{"formula": "the transition state for diffusion of H into the Ru(10-11) surface", "case": "the most weakly bound atom of an adsorbed layer of 10.6 H atoms/nm² (7 per cell), with the others left on the surface, between its most stable site on the surface and that up to 2.15 Å deep", "xc": "rev-vdW-DF2", "remark": "the saddle leads to a state with another adatom moved", "lower of the two H vibrational frequencies perpendicular to the path (host atoms fixed) [cm-1]": 1673, "vibrational wavenumber of H in the frozen host (upper of two modes normal to the path) [cm-1]": 1915}